{"compound": "glassy aluminum silicon oxynitride (Si/(Al+Si) = 0.46, N/(N+O) = 0.14)", "method": "r2SCAN+rVV10", "remark": "a learned potential made the glass", "mass per unit volume [g/cc]": 2.769, "elastic modulus [GPa]": 116.512, "average number of nearest neighbors per cation": 4.174, "mean bond length ⟨d⟩ [angstrom]": 1.741, "energy of formation [eV atom⁻¹]": -2.754}
{"compound": "glassy InGaSnOx (In:Ga:Sn = 61:29:10)", "method": "r2SCAN+rVV10", "remark": "a learned potential made the glass", "mass per unit volume [g/cc]": 6.413, "elastic modulus [GPa]": 111.151, "average number of nearest neighbors per cation": 5.343, "mean bond length ⟨d⟩ [angstrom]": 2.081, "energy of formation [eV atom⁻¹]": -1.838}
{"compound": "glassy Se0.47Te0.3Ge0.23", "method": "r2SCAN+rVV10", "remark": "a learned potential made the glass", "mass per unit volume [g/cc]": 4.674, "elastic modulus [GPa]": 15.781, "average atomic coordination": 2.483, "mean bond length ⟨d⟩ [angstrom]": 2.487, "energy of formation [eV atom⁻¹]": -0.090}
{"compound": "glassy InSnOx (In:Sn = 66:34)", "method": "r2SCAN+rVV10", "remark": "a learned potential made the glass", "volumetric mass density [g/cc]": 6.73}
{"compound": "glassy Al0.72Zr0.28O1.64", "method": "r2SCAN+rVV10", "remark": "a learned potential made the glass", "volumetric mass density [g/cc]": 3.94}
{"compound": "glassy Se0.44Ge0.31Te0.25", "method": "r2SCAN+rVV10", "remark": "a learned potential made the glass", "mass per unit volume [g/cc]": 4.651, "elastic modulus [GPa]": 17.823, "average atomic coordination": 2.633, "mean bond length ⟨d⟩ [angstrom]": 2.482, "energy of formation [eV atom⁻¹]": -0.102}
{"compound": "glassy Sn0.68Al0.19Zn0.07Ga0.06O1.81", "method": "r2SCAN+rVV10", "remark": "a learned potential made the glass", "mass per unit volume [g/cc]": 5.928, "elastic modulus [GPa]": 130.145, "average number of nearest neighbors per cation": 5.505, "mean bond length ⟨d⟩ [angstrom]": 2.013, "energy of formation [eV atom⁻¹]": -1.994}
{"compound": "glassy Si0.58Ge0.3Zr0.12O2", "method": "r2SCAN+rVV10", "remark": "a learned potential made the glass", "mass per unit volume [g/cc]": 2.984, "elastic modulus [GPa]": 56.446, "average number of nearest neighbors per cation": 4.125, "mean bond length ⟨d⟩ [angstrom]": 1.714, "energy of formation [eV atom⁻¹]": -2.655}
{"compound": "glassy Zn0.29Sn0.28Zr0.22Al0.21O1.6", "method": "r2SCAN+rVV10", "remark": "a learned potential made the glass", "volumetric mass density [g/cc]": 5.39}
{"compound": "glassy La0.62Si0.23Hf0.09Al0.06O1.66", "method": "r2SCAN+rVV10", "remark": "a learned potential made the glass", "volumetric mass density [g/cc]": 5.65}
{"compound": "glassy Al0.46K0.25Si0.16Sr0.13O1.27", "method": "r2SCAN+rVV10", "remark": "a learned potential made the glass", "volumetric mass density [g/cc]": 2.82}
{"compound": "glassy La0.35Al0.33Hf0.32O1.66", "method": "r2SCAN+rVV10", "remark": "a learned potential made the glass", "volumetric mass density [g/cc]": 6.49}